Computed values

Experimentally, GaSe (phase not stated) has an ionisation energy of 5.4 eV. r²SCAN+D3(BJ) gives a free-standing 2D crystal of δ-GaSe (3-layer) an E$_{vac}$ − E$_{VBM}$ of 5.55 eV.
DFT (r2SCAN) predicts that a rhombohedral MgZn$_{3}$Se$_{3}$Te(11-20) slab (space group R3m, rhombohedral) (10.3 Å slab) has an E$_{vac}$ − E$_{VBM}$ of 5.72 eV.
DFT (r2SCAN) predicts that a monoclinic SrAuSbSe$_{3}$(010) slab (space group P2$_{1}$/m, monoclinic) (6.0 Å slab) has an E$_{vac}$ − E$_{VBM}$ of 4.85 eV.
HISS predicts that a monoclinic BaAgBiTe$_{3}$(010) slab (space group P2$_{1}$/m, monoclinic) (4.5 Å slab) has an E$_{vac}$ − E$_{VBM}$ of 5.35 eV.
HISS predicts that an orthorhombic CsBF$_{4}$(001) slab (space group Pnma, orthorhombic) (11.5 Å slab) has an E$_{vac}$ − E$_{VBM}$ of 11.00 eV.
DFT-PBEsol gives a hexagonal CaAuP(11-20) slab (space group P6$_{3}$/mmc, hexagonal) (4.2 Å slab) an E$_{vac}$ − E$_{VBM}$ of 4.01 eV.
DFT-PBEsol gives a chalcopyrite InGaAs$_{2}$(110) slab (6.2 Å slab) an E$_{vac}$ − E$_{VBM}$ of 5.00 eV.
sX-LDA gives a film with its surfaces parallel to the (100) planes of InAl$_{2}$P$_{2}$As (~8 Å thick, indexed on the ordered crystal's axes, outermost As replaced by Sb) an E$_{vac}$ − E$_{VBM}$ of 5.25 eV.